DFT results

Crystal; Symmetry; System; Functional; Remark; Result
CsAcSeS; No. 10; -; PET-OMat-S (machine-learned potential); -; formation energy per atom -1.84 eV per atom
ZnSiN2; No. 156; at a pressure of 9 GPa; DFT-HSE06; -; calculated E_g (direct) 2.319 eV
Hf2Zr2TiCrN6; No. 5; -; DFT-HSE06; not the ground state; total magnetic moment per atom 0.29 Bohr magnetons per atom
SrHfN2; No. 129; -; DFT-PBEsol; -; calculated E_g (direct) 1.518 eV
BeZnSn2N4; No. 82; -; DFT-PBEsol; doubtful; low-frequency dielectric constant 13.7
Y3BiS4Se2; No. 6; -; r2SCAN+D3(BJ); -; "largest normal-mode wavenumber at the simulation cell's Brillouin-zone center 296.6 1/cm; ΔE_mix vs. R-3m Bi2S2Se and R-3m Y2S2Se 2.354 meV per atom"
Al2S2Te; No. 109; -; PET-OMAD-S (machine-learned potential); without LO-TO splitting; ω_max(Γ) 474 1/cm
InGaAl2Sb2As2; Cm; -; DFT-PBEsol; -; K_0 57 GPa
Cu2CdSiO4; No. 12; -; DFT-PBEsol; doubtful; low-frequency dielectric constant 10.5
Ca4NBiTe; No. 63; -; PET-OMat-S (machine-learned potential); without LO-TO splitting; ω_max(Γ) 426 1/cm
Mg2CdZn3O6; P3m1; -; DD-RSH-CAM; -; calculated E_gap 4.46 eV
BaSrBiTaO6; Cm; -; LC-ωPBE+SOC; -; volume 15.3 Å3/atom
Ta2RhCo; No. 123; -; DFT-HSE06; -; lowest Γ-point phonon frequency excluding acoustic modes (imaginary reported as negative) 104.5 1/cm
La2InSbTe6; No. 8; -; MACE-MPA-0+D3(BJ) (machine-learned potential); -; lowest Γ-point phonon frequency excluding acoustic modes (imaginary reported as negative) 14.90 1/cm
VPd2Ag; No. 123; -; DFT-HSE06; -; "density of states N(E) averaged over approximately E_F ± 0.2 eV 0.587 states/eV per atom; avg. Fermi velocity v_F 5.422 10⁵ m/s"
CdSe; P3121; -; Stillinger-Weber (force field); "doubtful; without LO-TO splitting"; ω_max(Γ) 209 1/cm